Formula & Space group & Method & Remark & Mixing energy relative to YSc$_{2}$In$_{2}$N$_{5}$ and YSc$_{2}$Al$_{2}$N$_{5}$ in the Cm structure [meV per atom] \\
\hline
YSc2AlInN5 & Cm & PET-OMAD-S+D3(BJ) (machine-learned potential) & doubtful: the cell and its end members may not have kept one structure & 16.42 \\